AsBiSeTe2 in No. 166 by r²SCAN (remark: doubtful: it includes the strain energy of another functional's geometry) → enthalpy of formation -0.16 eV atom⁻¹
Ti5NbC3 in P31m by HSE06 → enthalpy of formation -0.74 eV atom⁻¹
BaSrPdAg in Amm2 by r²SCAN+SOC → enthalpy of formation -0.43 eV atom⁻¹
F6MoSr in No. 149 by PBEsol → enthalpy of formation -2.98 eV atom⁻¹
Hf2P6Y3Zr in No. 12 by HSE06 → enthalpy of formation -1.66 eV atom⁻¹
Mg4O5Zn in No. 166 by SCAN (remark: doubtful: it includes the strain energy of another functional's geometry) → enthalpy of formation -2.77 eV atom⁻¹
BaMnP in No. 129 by optB88-vdW → enthalpy of formation -0.76 eV atom⁻¹
Au3Se4V in No. 215 by HSE06 → enthalpy of formation -0.32 eV atom⁻¹
BaRh2GaAs in I4mm by MS-PBEl (remark: doubtful: it includes the strain energy of another functional's geometry) → enthalpy of formation -0.81 eV atom⁻¹
BCs2KP2 in No. 139 by PBEsol → enthalpy of formation -0.19 eV atom⁻¹
Ag2CdTe4Zr in No. 121 by revTPSS (remark: doubtful: it includes the strain energy of another functional's geometry) → enthalpy of formation -0.25 eV atom⁻¹
Ga2LiSc in No. 166 by PBEsol → enthalpy of formation -0.44 eV atom⁻¹